{"formula": "isolated system of one neutral silicon atom and one neutral zirconium atom", "case": "lowest potential curve found, separated-atom asymptote set to zero", "xc": "scalar-relativistic Hartree-Fock", "remark": "not checked against measurements", "V(r = 0.5 Å) [eV]": 1116.9, "V(r = 0.6 Å) [eV]": 627.4, "V(r = 0.7 Å) [eV]": 385.2, "V(r = 0.8 Å) [eV]": 253.6, "V(r = 0.9 Å) [eV]": 171.9, "V(r = 1 Å) [eV]": 114.5}
{"formula": "isolated system of one neutral gallium atom and one neutral bismuth atom", "case": "lowest potential curve found, separated-atom asymptote set to zero", "xc": "scalar-relativistic PBE0", "remark": "not checked against measurements", "V(r = 0.8 Å) [eV]": 569.7, "V(r = 0.9 Å) [eV]": 348.8, "V(r = 1 Å) [eV]": 215.0}
{"formula": "isolated system of one neutral zirconium atom and one neutral platinum atom", "case": "lowest potential curve found, separated-atom asymptote set to zero", "xc": "scalar-relativistic CCSD(T)", "remark": "not checked against measurements; lacks spin-orbit coupling, which matters here", "V(r = 1.1 Å) [eV]": 145.6, "V(r = 1.2 Å) [eV]": 88.99, "V(r = 1.3 Å) [eV]": 53.93, "V(r = 1.4 Å) [eV]": 31.80, "V(r = 1.5 Å) [eV]": 17.72, "V(r = 1.6 Å) [eV]": 8.684}
{"formula": "isolated system of one neutral potassium atom and one neutral strontium atom", "case": "lowest potential curve found, separated-atom asymptote set to zero", "xc": "scalar-relativistic MP2", "remark": "not checked against measurements", "V(r = 4 Å) [eV]": 0.072}
{"formula": "an isolated pair of neutral Cd and Pt atoms", "case": "lowest electronic state found, relative to the separate atoms", "xc": "scalar-relativistic MP2", "remark": "not checked against measurements; lacks spin-orbit coupling, which matters here; less sure, as one determinant describes the pair poorly", "V(r = 2.2 Å) [eV]": -1.003, "V(r = 2.4 Å) [eV]": -1.325}
{"formula": "an isolated pair of neutral Mn and Br atoms", "case": "lowest electronic state found, relative to the separate atoms", "xc": "scalar-relativistic MP2", "remark": "not checked against measurements; less sure, as one determinant describes the pair poorly", "V(r = 1 Å) [eV]": 109.1, "V(r = 1.6 Å) [eV]": 6.094, "V(r = 1.8 Å) [eV]": 0.668}
{"formula": "isolated neutral Mn–Mn atom pair", "case": "lowest potential curve found, separated-atom asymptote set to zero", "xc": "scalar-relativistic CCSD(T)", "remark": "not checked against measurements", "V(r = 0.25 Å) [eV]": 6958.0, "V(r = 0.3 Å) [eV]": 4452.0, "V(r = 0.35 Å) [eV]": 3005.1, "V(r = 0.4 Å) [eV]": 2125.7, "V(r = 0.45 Å) [eV]": 1540.6, "V(r = 0.5 Å) [eV]": 1076.6}
{"formula": "an isolated pair of neutral In and Hg atoms", "case": "lowest electronic state found, relative to the separate atoms", "xc": "scalar-relativistic CCSD(T)", "remark": "not checked against measurements", "V(r = 0.9 Å) [eV]": 520.2, "V(r = 1 Å) [eV]": 333.1, "V(r = 1.1 Å) [eV]": 217.4, "V(r = 1.2 Å) [eV]": 143.9, "V(r = 1.3 Å) [eV]": 94.15, "V(r = 1.4 Å) [eV]": 61.82}
{"formula": "isolated system of one neutral magnesium atom and one neutral potassium atom", "case": "lowest potential curve found, separated-atom asymptote set to zero", "xc": "scalar-relativistic LDA", "remark": "not checked against measurements", "V(r = 0.125 Å) [eV]": 11397.5, "V(r = 0.15 Å) [eV]": 8328.3, "V(r = 0.2 Å) [eV]": 4817.3, "V(r = 0.25 Å) [eV]": 3022.5, "V(r = 0.3 Å) [eV]": 2036.5, "V(r = 0.35 Å) [eV]": 1460.5}
{"formula": "isolated system of one neutral manganese atom and one neutral xenon atom", "case": "lowest potential curve found, separated-atom asymptote set to zero", "xc": "scalar-relativistic ωB97M-V", "remark": "not checked against measurements", "V(r = 0.3 Å) [eV]": 8417.0, "V(r = 0.35 Å) [eV]": 5695.3, "V(r = 0.4 Å) [eV]": 4003.9, "V(r = 0.45 Å) [eV]": 2885.4, "V(r = 0.5 Å) [eV]": 2080.0, "V(r = 0.6 Å) [eV]": 1123.8}
{"formula": "an isolated pair of neutral Ca and Ni atoms", "case": "lowest electronic state found, relative to the separate atoms", "xc": "scalar-relativistic ωB97M-V", "remark": "not checked against measurements", "V(r = 1.8 Å) [eV]": 0.369, "V(r = 2 Å) [eV]": -0.190}
{"formula": "isolated system of one neutral calcium atom and one neutral zinc atom", "case": "lowest potential curve found, separated-atom asymptote set to zero", "xc": "scalar-relativistic CCSD(T)", "remark": "not checked against measurements", "V(r = 0.6 Å) [eV]": 589.3, "V(r = 0.7 Å) [eV]": 336.3, "V(r = 0.8 Å) [eV]": 206.9, "V(r = 0.9 Å) [eV]": 133.9, "V(r = 1 Å) [eV]": 88.77, "V(r = 1.1 Å) [eV]": 59.46}
{"formula": "isolated system of one neutral phosphorus atom and one neutral scandium atom", "case": "lowest potential curve found, separated-atom asymptote set to zero", "xc": "scalar-relativistic Hartree-Fock", "remark": "not checked against measurements", "V(r = 0.45 Å) [eV]": 968.6, "V(r = 0.5 Å) [eV]": 725.5, "V(r = 0.6 Å) [eV]": 440.4, "V(r = 0.7 Å) [eV]": 289.5, "V(r = 0.8 Å) [eV]": 191.6, "V(r = 0.9 Å) [eV]": 126.0}
{"formula": "isolated system of one neutral oxygen atom and one neutral rhenium atom", "case": "lowest potential curve found, separated-atom asymptote set to zero", "xc": "scalar-relativistic PBE0", "remark": "not checked against measurements", "V(r = 0.5 Å) [eV]": 880.3, "V(r = 0.6 Å) [eV]": 477.9, "V(r = 0.7 Å) [eV]": 262.2}
{"formula": "isolated system of one neutral rhenium atom and one neutral lead atom", "case": "lowest potential curve found, separated-atom asymptote set to zero", "xc": "scalar-relativistic Hartree-Fock", "remark": "not checked against measurements", "V(r = 0.45 Å) [eV]": 8074.9, "V(r = 0.5 Å) [eV]": 5597.2, "V(r = 0.6 Å) [eV]": 2898.8, "V(r = 0.7 Å) [eV]": 1621.2, "V(r = 0.8 Å) [eV]": 948.6, "V(r = 0.9 Å) [eV]": 575.6}
{"formula": "isolated system of one neutral fluorine atom and one neutral zirconium atom", "case": "lowest potential curve found, separated-atom asymptote set to zero", "xc": "scalar-relativistic r2SCAN", "remark": "not checked against measurements; r2SCAN's free Zr atom has a configuration that isn't the lowest in CCSD(T)", "V(r = 0.8 Å) [eV]": 135.7, "V(r = 0.9 Å) [eV]": 78.29, "V(r = 1 Å) [eV]": 45.61, "V(r = 1.1 Å) [eV]": 26.07, "V(r = 1.2 Å) [eV]": 13.72, "V(r = 1.3 Å) [eV]": 5.653}
{"formula": "an isolated pair of neutral Li and Re atoms", "case": "lowest electronic state found, relative to the separate atoms", "xc": "scalar-relativistic r2SCAN", "remark": "not checked against measurements; lacks spin-orbit coupling, which matters here", "V(r = 0.7 Å) [eV]": 122.5, "V(r = 0.8 Å) [eV]": 74.70, "V(r = 0.9 Å) [eV]": 46.07, "V(r = 1 Å) [eV]": 28.69, "V(r = 1.1 Å) [eV]": 18.27, "V(r = 1.2 Å) [eV]": 11.96}
{"formula": "an isolated pair of neutral N and Sb atoms", "case": "lowest electronic state found, relative to the separate atoms", "xc": "scalar-relativistic PBE0", "remark": "not checked against measurements", "V(r = 0.45 Å) [eV]": 1014.3, "V(r = 0.5 Å) [eV]": 752.6, "V(r = 0.6 Å) [eV]": 424.9, "V(r = 0.7 Å) [eV]": 250.5, "V(r = 0.8 Å) [eV]": 154.3, "V(r = 0.9 Å) [eV]": 98.33}
{"formula": "isolated system of one neutral germanium atom and one neutral indium atom", "case": "lowest potential curve found, separated-atom asymptote set to zero", "xc": "scalar-relativistic Hartree-Fock", "remark": "not checked against measurements", "V(r = 0.3 Å) [eV]": 9597.0, "V(r = 0.35 Å) [eV]": 6442.7, "V(r = 0.4 Å) [eV]": 4543.2, "V(r = 0.5 Å) [eV]": 2300.2, "V(r = 0.6 Å) [eV]": 1255.5, "V(r = 0.7 Å) [eV]": 746.9}
{"formula": "isolated system of one neutral zinc atom and one neutral cesium atom", "case": "lowest potential curve found, separated-atom asymptote set to zero", "xc": "scalar-relativistic LDA", "remark": "not checked against measurements", "V(r = 0.3 Å) [eV]": 9784.7, "V(r = 0.35 Å) [eV]": 6593.4, "V(r = 0.4 Å) [eV]": 4627.5, "V(r = 0.45 Å) [eV]": 3254.5, "V(r = 0.5 Å) [eV]": 2335.7, "V(r = 0.6 Å) [eV]": 1297.7}
{"formula": "isolated system of one neutral hydrogen atom and one neutral scandium atom", "case": "lowest potential curve found, separated-atom asymptote set to zero", "xc": "scalar-relativistic ωB97M-V", "remark": "not checked against measurements", "V(r = 0.25 Å) [eV]": 362.5, "V(r = 0.3 Å) [eV]": 252.2, "V(r = 0.35 Å) [eV]": 178.9, "V(r = 0.4 Å) [eV]": 128.7, "V(r = 0.45 Å) [eV]": 93.83, "V(r = 0.5 Å) [eV]": 69.30}
{"formula": "isolated system of one neutral argon atom and one neutral indium atom", "case": "lowest potential curve found, separated-atom asymptote set to zero", "xc": "scalar-relativistic Hartree-Fock", "remark": "not checked against measurements", "V(r = 0.25 Å) [eV]": 9246.1, "V(r = 0.3 Å) [eV]": 6185.5, "V(r = 0.35 Å) [eV]": 4208.3, "V(r = 0.4 Å) [eV]": 2952.8, "V(r = 0.45 Å) [eV]": 2141.9, "V(r = 0.5 Å) [eV]": 1597.7}
{"formula": "isolated system of one neutral hydrogen atom and one neutral copper atom", "case": "lowest potential curve found, separated-atom asymptote set to zero", "xc": "scalar-relativistic Hartree-Fock", "remark": "not checked against measurements", "V(r = 0.25 Å) [eV]": 398.3, "V(r = 0.3 Å) [eV]": 254.9, "V(r = 0.35 Å) [eV]": 168.4, "V(r = 0.4 Å) [eV]": 114.6, "V(r = 0.45 Å) [eV]": 80.07, "V(r = 0.5 Å) [eV]": 57.30}
{"formula": "isolated system of one neutral lanthanum atom and one neutral thallium atom", "case": "lowest potential curve found, separated-atom asymptote set to zero", "xc": "scalar-relativistic CCSD(T)", "remark": "not checked against measurements; less sure, as one determinant describes the pair poorly", "V(r = 0.7 Å) [eV]": 1558.8}